{"compound": "methylated amorphous SiO₂ with 2.8 × 10¹⁴ Si-CH₃/cm² and 1.4 × 10¹⁴ OH/cm² (SiOCH model)", "system": "reaction [C2H3O2]* + CoCp2 → C5H5* + [C2H3O2]Co(C5H5) (CoCp2 = bis(cyclopentadienyl)cobalt) at a full inhibitor layer of acetic acid (bound by AcOH + OH* → C2H3O2* + H2O; 0.7 per nm²), 1.45 nm² surface unit cell, gas-phase pressure of 10 Pa", "method": "transition-state theory on optB88-vdW//r²SCAN+rVV10", "remark": "not checked against measurements; a higher saddle may lie on the way; from a constrained structure, not a true saddle; its electronic state is in doubt; one patch of a glass that a learned potential made; the slab may have a lower form; with estimated vibrations", "log10 of the first-order rate constant for reaction of the adsorbed species, in s⁻¹, at 250 °C": -14.9}